When GeBiSb₃S₇ (P3m1) is calculated with rVV10, the V/N is 25 Å³/atom.
We ran PBE+D3(BJ) on WMoS₃Te (P3m1) and found that its unit-cell parameter a is 3.230 Å, its length of lattice vector c is 12.52 Å, its density is 7.393 g/cc, its average nearest-neighbor distance is 2.461 Å, its minimum first-shell coordination distance d_min of Mo is 2.397 Å and its longest Mo bond length in the first coordination shell is 2.702 Å.
When CsLiSO₄ (P6₃) is calculated with HSE06@PBE, the theoretical E_gap is 7.2 eV.
When InGaAl₂O₆ (R3) is calculated with HSE06@PBE, the theoretical smallest valence-to-conduction band gap at the same k-point is 4.781 eV.
When HfZrTiN₃ (P3m1) (+2% uniaxial strain along [0001]) is calculated with DFT-PBEsol, the average strain perpendicular to the loading direction is -0.590 %.
We ran DFT-PBE on ordered Mg₀.₅Zn₀.₅Se (P3m1) and found that its directional harmonic mean hole mass ⟨1/mh*⟩⁻¹ is 0.385 m_0.
We ran DFT-PBE on simple cubic Bi (Pm3̄m) and found that its electronic density of states near the Fermi level (within about 0.2 eV) is 0.551 states/eV per atom and its mean magnitude of the group velocity on the Fermi surface is 17.01 10⁵ m/s.
Experiment gives HfSe2 (P-3m1) a band gap of 1.13 eV (CdI2 type, indirect, optical absorption). We ran TASK on 1T-HfSe₂ and found that its theoretical E_gap is 1.1 eV.
When Y₃Sc₂Al₂N₇ (R3m) (-1% biaxial strain in the (0001) plane) is calculated with PET-OMat-S (machine-learned potential), the energy relative to the unstrained structure is 3.203 meV atom⁻¹ and the ⟨σ∥⟩ (tension positive) is -4.342 GPa.
When Pb₃Sn₂TiO₉ (Pm) (-0.8% biaxial strain in the (001) plane) is calculated with DFT-PBEsol, the average electron effective mass is 0.43 m_0.
When SnSi₅C₆ (P3m1) (-2.4% biaxial strain in the (0001) plane, other dimensions held) is calculated with DFT-PBE, the directional harmonic mean hole mass ⟨1/mh*⟩⁻¹ is 0.613 m_0, the energy relative to the unstrained structure is 22.44 meV atom⁻¹ and the ⟨σ∥⟩ (tension positive) is -13.74 GPa.
We ran DFT-PBEsol on Cd2InGa3O8 (R-3m) and found that its minimum optical phonon frequency ω_min at the Γ point (imaginary modes negative) is 107.3 cm-1 and its average high-frequency dielectric constant is 4.787.